[DFT-PBEsol] Ag2H2OSe [Pm]: distance from silver to the closest atom in its first coordination shell = 2.168 angstrom, longest center-to-vertex distance in the Ag coordination polyhedron = 2.349 angstrom
[DFT-PBEsol] Ag-Cu-Ni-Sn compound Ag2Cu3NiSn2 [Pm]: distance from silver to the closest atom in its first coordination shell = 2.645 angstrom, longest center-to-vertex distance in the Ag coordination polyhedron = 3.152 angstrom
[DFT (r2SCAN)] Au3Ag2Sn [C2/m]: distance from silver to the closest atom in its first coordination shell = 2.859 angstrom, longest center-to-vertex distance in the Ag coordination polyhedron = 3.544 angstrom
[DFT-PBEsol] monoclinic disilver carbonate: distance from silver to the closest atom in its first coordination shell = 2.179 angstrom, longest center-to-vertex distance in the Ag coordination polyhedron = 2.422 angstrom
[DFT-PBE] silver aluminum molybdenum oxide AgAlMo2O8 [P2]: distance from silver to the closest atom in its first coordination shell = 2.224 angstrom, longest center-to-vertex distance in the Ag coordination polyhedron = 2.397 angstrom
[DFT-PBE] Ag6I2STe [C2]: distance from silver to the closest atom in its first coordination shell = 2.548 angstrom, longest center-to-vertex distance in the Ag coordination polyhedron = 3.072 angstrom
[DFT-PBE] Ag-Au-Cu-Sn compound AgAu3Cu2Sn2 [Pm]: distance from silver to the closest atom in its first coordination shell = 2.725 angstrom, longest center-to-vertex distance in the Ag coordination polyhedron = 3.078 angstrom
[DFT-PBEsol] Ni-Ag-Cu compound NiAgCu2 [P21/m]: distance from silver to the closest atom in its first coordination shell = 2.623 angstrom, longest center-to-vertex distance in the Ag coordination polyhedron = 2.707 angstrom
[DFT-PBE] AgInSn [Cm], +2% biaxial strain in the (010) plane, other dimensions held (remark: doubtful): distance from silver to the closest atom in its first coordination shell = 3.124 angstrom